Calculated properties

With transition-state theory on rev-vdW-DF2//r²SCAN+rVV10, we obtain for the reaction O-Mo(NtBu)2(NMe2)* + H2O → O-Mo(NtBu)(NHtBu)(NMe2)(OH)* (addition across a double bond; following O-H* + Mo(NtBu)2(NMe2)2 → O-Mo(NtBu)2(NMe2)* + HNMe2; the grafted Mo is bonded to one O of the surface) on hydroxylated (101) surface of α-cristobalite SiO₂, 4.9 OH nm⁻², all single silanols (periodic surface cell, 1.63 nm²) (remark: not checked against measurements) a log rate (base 10, s⁻¹ per free site) with the gas at 1 Torr as the initial state, at 100 °C of 4.0, a log rate (base 10, s⁻¹ per free site) with the gas at 1 Torr as the initial state, at 200 °C of 3.5, a log rate (base 10, s⁻¹ per free site) with the gas at 1 Torr as the initial state, at 300 °C of 3.2, a log rate (base 10, s⁻¹ per free site) with the gas at 1 Torr as the initial state, at 400 °C of 3.0, a log10 of the surface reaction rate constant in s⁻¹, starting from the adsorbed state, at 100 °C of 6.6 and a log10 of the surface reaction rate constant in s⁻¹, starting from the adsorbed state, at 200 °C of 7.9. With transition-state theory on HSE06-D3(BJ)//r²SCAN+rVV10, we obtain for the etch step (*Ge)2(*GeH)Ge(OCH3) + HF(g) → (*Ge)2GeF(OCH3) + *GeH2 (HF breaking the Ge-Ge dimer bond) on H-Ge(100) surface (2×1, 1 H on each dimer atom) (supercell cross-section 1.28 nm²) (remark: r2SCAN+rVV10 missed its lab check on barriers) a log10 of the rate of passage through the TS in s⁻¹ per free site from the gas-phase reactant at 1 Torr and 25 °C of -14.4, a log10 of the rate of passage through the TS in s⁻¹ per free site from the gas-phase reactant at 1 Torr and 250 °C of -6.8, a log10 of the rate of passage through the TS in s⁻¹ per free site from the gas-phase reactant at 1 Torr and 600 °C of -2.6, a log10 k (k in s⁻¹, reaction from the adsorbed state, 25 °C) of -13.0, a log10 k (k in s⁻¹, reaction from the adsorbed state, 250 °C) of -1.8 and a log10 k (k in s⁻¹, reaction from the adsorbed state, 600 °C) of 4.2.